Crystal; Symmetry; Case; Method; Substitutional energy [eV]
barium orthovanadate; R-3m, rhombohedral; point defect Na_Ba (6-fold site), 1 in every 6 substituted; DFT (r2SCAN); 6.25
TiHf5C3N3; P3m1, trigonal; point defect B_C (site 1 of 3), 1 in every 9 substituted; DFT (r2SCAN); 0.96